| formula | symmetry | method | result |
|---|---|---|---|
| Sc$_{4}$BCl$_{6}$ | Pbam | r²SCAN | plasma frequency ω$_{p}$ 1.53 eV; root-mean-square Fermi velocity 2.44 ×10⁵ m/s; ρλ 53.4 ×10⁻¹⁶ Ω m²; minimum plasma energy ħω_p 0.65 eV; maximum plasma frequency 2.47 eV; ρλ product along the best axis 21.1 ×10⁻¹⁶ Ω m² |
| Ti$_{2}$Pd$_{8}$Sb | C2/m | r²SCAN | titanium 3d density of states at the Fermi energy per eV per titanium atom 1.03; palladium 4d density of states at the Fermi energy per eV per palladium atom 0.26; antimony 5s density of states at the Fermi energy per eV per antimony atom 0.070; antimony 5p density of states at the Fermi energy per eV per antimony atom 0.40 |
| SrTaO3 | P4/mbm | r²SCAN | resistivity × MFP, worst axis 15.1 ×10⁻¹⁶ Ω m² |
| Rb$_{2}$SrNp$_{2}$O$_{7}$ | I4/mmm | r²SCAN | m$_{e}$* in the ab plane 1.6 m_0 |
| YSn$_{5}$ | Pmmn | r²SCAN | volume-normalised absorption cross-section of a small spherical particle in water over 400–700 nm 7.9 μm²/μm³; volume-normalised absorption cross-section of a small spherical particle in water over 700–1350 nm 2.3 μm²/μm³ |
| SrNi4Sb2 | R-3m | r²SCAN | modulus of rigidity (G) 26.2 GPa; Young modulus 71.8 GPa; ν 0.37; crystal density 7.48 g/cm3; bulk modulus 90.8 GPa; universal anisotropy index A^U 19 |
| Ba2LaAg6 | P6/mmm | r²SCAN | CIELAB lightness 80; redness (a*) -3; CIELAB b* 7; chroma (C*$_{ab}$) 8 |
| Y5CoZn4 | P4/mmm | r²SCAN | atomic volume 22.1 Å³/atom |
| Rb$_{2}$AgSrI$_{5}$ | Cmc2$_{1}$ | r2SCAN+rVV10 | average Bader charge of Rb 0.83 e; average Bader charge of Ag 0.29 e; average Bader charge of Sr 1.54 e; average Bader charge of I -0.70 e |
| EuSnBr$_{4}$ | R$\bar{3}$m | r2SCAN+rVV10 | transport spin polarization P$_{t}$ -14 % |
| C$_{8}$H$_{12}$O$_{3}$ | P$\bar{1}$ | r2SCAN+rVV10 | m$_{e}$* 28.00 m_0 |
| Ti$_{4}$ZnAlO$_{2}$ | P$\bar{6}$m2 | r²SCAN | Ti 3d orbital occupancy per atom 2.9; E$_{F}$-referenced center of mass of the occupied Ti 3d partial DOS -1.97 eV; Zn 3d orbital occupancy per atom 9.9; E$_{F}$-referenced center of mass of the occupied Zn 3d partial DOS -7.07 eV; Al 3p orbital occupancy per atom 2.3; E$_{F}$-referenced center of mass of the occupied Al 3p partial DOS -3.17 eV |
| Hf$_{2}$FePdCu$_{2}$Al$_{2}$ | P$\bar{4}$m2 | r²SCAN | incompressibility 151 GPa |
| BaV$_{6}$O$_{11}$ | Cmcm | r2SCAN+U | total magnetic moment per atom 0.56 μ_B/atom |
| PtBi$_{5}$ | Cm | r2SCAN+rVV10 | Fermi-level DOS including spin-orbit effects 0.35 per eV per atom |
| ScMnCu$_{4}$Al$_{2}$ | P4/mmm | r²SCAN | wavelength at the reflectance minimum 440 nm; dip reflectance 39 % |